First-principles data

Formula & Space group & System & Functional & Remark & Result \\
\hline
amorphous InGaZnO4 & - & In atom (bonded to 5 O and 1 H; to 6 O without the defect; 2.32 Å from the defect) at an O vacancy holding two H (charge +2; as one H on metal and a hydroxyl; the missing O was bonded to 3 In and 1 Zn; nearest metals In at 1.8 Å, Zn at 2.0 Å, In at 2.4 Å, In at 2.6 Å and Ga at 3.5 Å) & HSE06 on r²SCAN geometries & such values missed their lab check, which had only other elements; a learned potential made the glass; includes a lasting rearrangement of the glass & C_Q (e²qQ/h) of ¹¹⁵In -207 MHz \\
N_O defect in amorphous In2O3 & - & on the site of a host O formerly bound to In (2.17 Å), In (2.18 Å), In (2.29 Å) and In (2.37 Å) & HSE06 (relaxed in HSE06) & a learned potential made the glass; not checked against measurements, and a related check on crystals missed; one site in one model & effective Hubbard correlation energy U of the defect -0.19 eV \\
the gas-phase ion-pair formation e⁻ + Mo(C4H6)(CO) → Mo(CO)⁻ + 1,3-C4H6⁺ + e⁻ & - & ligand: butadiene & PBE0-D3(BJ)//ωB97X-D3(BJ) & not checked against measurements; the double hybrid and the other functionals disagree; a ground state's spin is unsure & thermodynamic threshold energy at 0 K 10.79 eV \\
gas-phase reaction Ti(SiH3)(NMe2)3 → Ti(NMe2)3 + SiH3 & - & - & r²SCAN-D4//PBE0-D3(BJ) & not checked against measurements & BDE at 298 K 242.1 kJ mol⁻¹ \\
loss of one Cl atom from adsorbed CH3Cl to the surface, forming CH3* and Cl*, on Si-terminated NbSi2(10-12) & - & - & optB88-vdW//rev-vdW-DF2 & not checked against measurements & ΔE of reaction with adsorbates at infinite separation -1.93 eV \\
orthorhombic N2 O1 Si2 & Cmc21 & silicon vacancy, μ_tot(q = -3) = 1 μB, μ_tot(q = -4) = 0 μB & HISS & an unsure charge correction; such values missed their lab check & free-to-bound emission linewidth at 0 K (electron capture in charge state -3) 0.66 eV; luminescence band width at 0 K for capture of a hole by the defect with charge -4 0.60 eV \\
amorphous phase of In-Ga-Zn-O with 4:1:1 cation stoichiometry & - & In atom (bonded to 5 O and 1 H; to 6 O without the defect; 2.28 Å from the defect) at an O vacancy holding one H (charge +1; as H on metal; the missing O was bonded to 2 In, 1 Ga and 1 Zn; nearest metals Ga at 2.0 Å, Zn at 2.2 Å, In at 2.4 Å, In at 2.6 Å and In at 2.8 Å) & LAK on r²SCAN geometries & such values missed their lab check, which had only other elements; a learned potential made the glass & C_Q (e²qQ/h) of ¹¹⁵In 268 MHz \\
adsorbed CH3CCH2 on Al/Ir-terminated IrAl(110) & - & - & RPBE//rev-vdW-DF2 & the same calculation in rev-vdW-DF2 missed its lab check & ΔEf [CH4(g)/H2(g) reference] 3.35 eV \\
Pb2ZrTiO6 & R3m & Ge on Ti's site, with the pure elements as reservoirs & rev-vdW-DF2 with HSE06 band edges & not checked against measurements & formation energy ΔEf with the Fermi level at the center of the bandgap 4.63 eV; preferred defect charge q with the electron chemical potential at mid-gap 0.00 e \\
[CuO(H2O)4]+ in water & - & square pyramidal, triplet & B3LYP-D4/C-PCM with no outer waters & - & bond length r(O-H) at the H bearing the most positive charge 0.972 Å; ZPVE 261.7 kJ mol⁻¹; Cu coordination number 5 \\
the gas-phase protolysis TiF4 + HI → TiF3I + HF & - & - & ωB97M-V//ωB97X-D3(BJ) & - & Eckart transmission coefficient for the highest-energy transition state at 100 °C 1.4; Eckart transmission coefficient for the highest-energy transition state at 200 °C 1.3; Eckart transmission coefficient for the highest-energy transition state at 300 °C 1.2; Eckart transmission coefficient for the highest-energy transition state at 400 °C 1.1 \\
a shorted capacitor of wurtzite Al0.67Sc0.33N (0001) between Al(111) electrodes & - & 8 cation planes thick, ordered alloy with zigzag chains of the rarer cation, fcc Al strained to fit the film, abrupt single-domain model, with 1/3 N added for each outermost cation at its top interface, polarized toward the top interface, planes counted from the interface that the polarization points away from & r²SCAN+rVV10 & not checked against measurements; an electrode reconstructed & g(EF) for cation layer 1 0.022 per eV per cation; g(EF) for cation layer 2 0.0031 per eV per cation; g(EF) for cation layer 3 0.00047 per eV per cation; g(EF) for cation layer 4 0.00012 per eV per cation; g(EF) for cation layer 5 0.00011 per eV per cation; g(EF) for cation layer 6 0.00076 per eV per cation \\